Calculated properties

formula & symmetry & system & functional & remark & result \\
\hline
MnH10C8O12 & P-1 & - & r2SCAN+U+rVV10 & - & site moments (Mn) 4.27 μB \\
rhombohedral indium sesquioxide & - & substitutional praseodymium on the indium site & r2SCAN with HSE06 band edges & - & unpaired electrons outside 4f shells (charge +1) 1; unpaired electrons outside 4f shells (charge 0) 0.00 \\
Mg2P2Zn & P3m1 & substitutional aluminum on the magnesium site, site 1a at 0 0 0 & r2SCAN with HSE06 band edges & - & transition level above valence band (+1/0) 1.64 eV; transition level below conduction band (+1/0) 0.01 eV \\
GaAs (gallium(III) arsenide) & - & defect pair of substitutional selenium on the arsenic site and substitutional selenium on the arsenic site & HSE06 & - & binding energy (positive if they attract) (Se_As(+1) + Se_As(+1) → Se_As–Se_As(+2)) -0.28 eV \\
Au2Er5Sb & I4/mcm & (110) slab, Er2Sb2 termination above 2 Er & r²SCAN & - & work function 3.2 eV \\
forsterite (dimagnesium silicate) & - & substitutional praseodymium on the magnesium site, site 4c at 0.22 0.25 0.49 & r2SCAN with HSE06 band edges & further charges may be stable & unpaired electrons outside 4f shells (charge +1) 0.00; unpaired electrons outside 4f shells (charge 0) 1 \\
defect chalcopyrite Al2CdTe4 & - & substitutional nitrogen on the tellurium site, in the growth that favours it most & r2SCAN+rVV10 with HSE06 band edges & further charges may be stable & formation energy with Fermi level at valence band top (charge 0) 3.34 eV; formation energy with Fermi level at valence band top (charge -1) 3.86 eV \\
GeSn3 & P-4m2 & Ga as a dilute alloying solute & r²SCAN & it replaces Ge & heat of solution at saturation -0.12 eV; change of volume -1.4 Å³ per solute atom \\